r²SCAN+U run on C2MgO6V (space group R-3, #148) finished: vibrational free energy at 50 K = 110 meV atom⁻¹, vibrational free energy at 100 K = 109 meV atom⁻¹, vibrational free energy at 200 K = 104 meV atom⁻¹, vibrational free energy at 298 K = 93 meV atom⁻¹, vibrational free energy at 600 K = 31 meV atom⁻¹, vibrational free energy at 1000 K = -100 meV atom⁻¹
r²SCAN+U run on CoCrLa2O6 (space group R-3, #148) finished: vibrational free energy at 50 K = 62 meV atom⁻¹, vibrational free energy at 100 K = 61 meV atom⁻¹, vibrational free energy at 200 K = 51 meV atom⁻¹, vibrational free energy at 298 K = 34 meV atom⁻¹, vibrational free energy at 600 K = -55 meV atom⁻¹, vibrational free energy at 1000 K = -229 meV atom⁻¹
r²SCAN+U run on Mn2FeWO6 (space group P1) finished: vibrational free energy at 50 K = 61 meV atom⁻¹, vibrational free energy at 100 K = 59 meV atom⁻¹, vibrational free energy at 200 K = 49 meV atom⁻¹, vibrational free energy at 298 K = 31 meV atom⁻¹, vibrational free energy at 600 K = -62 meV atom⁻¹, vibrational free energy at 1000 K = -241 meV atom⁻¹
DFT (r2SCAN) run on C3FLa2NaO9 (space group P-6m2, #187) finished: vibrational free energy at 50 K = 95 meV atom⁻¹, vibrational free energy at 100 K = 94 meV atom⁻¹, vibrational free energy at 200 K = 84 meV atom⁻¹, vibrational free energy at 298 K = 67 meV atom⁻¹, vibrational free energy at 600 K = -16 meV atom⁻¹, vibrational free energy at 1000 K = -176 meV atom⁻¹
r²SCAN+rVV10 run on Ag2Cs2Se4Th (space group C2/m, #12) finished: vibrational free energy at 50 K = 17 meV atom⁻¹, vibrational free energy at 100 K = 9 meV atom⁻¹, vibrational free energy at 200 K = -22 meV atom⁻¹, vibrational free energy at 298 K = -65 meV atom⁻¹, vibrational free energy at 600 K = -241 meV atom⁻¹, vibrational free energy at 1000 K = -534 meV atom⁻¹
DFT (r2SCAN) run on SrCu4Sn2 (space group I4/mcm) finished: vibrational free energy at 50 K = 23 meV atom⁻¹, vibrational free energy at 100 K = 17 meV atom⁻¹, vibrational free energy at 200 K = -7 meV atom⁻¹, vibrational free energy at 298 K = -43 meV atom⁻¹, vibrational free energy at 600 K = -197 meV atom⁻¹, vibrational free energy at 1000 K = -462 meV atom⁻¹
r²SCAN+U run on F6TiZr (space group R-3m, #166) finished: vibrational free energy at 50 K = 48 meV atom⁻¹, vibrational free energy at 100 K = 45 meV atom⁻¹, vibrational free energy at 200 K = 30 meV atom⁻¹, vibrational free energy at 298 K = 6 meV atom⁻¹, vibrational free energy at 600 K = -107 meV atom⁻¹, vibrational free energy at 1000 K = -314 meV atom⁻¹
DFT (r2SCAN) run on Ca2GaMnS5 (space group Cmc2_1, #36) finished: vibrational free energy at 50 K = 38 meV atom⁻¹, vibrational free energy at 100 K = 35 meV atom⁻¹, vibrational free energy at 200 K = 20 meV atom⁻¹, vibrational free energy at 298 K = -6 meV atom⁻¹, vibrational free energy at 600 K = -126 meV atom⁻¹, vibrational free energy at 1000 K = -344 meV atom⁻¹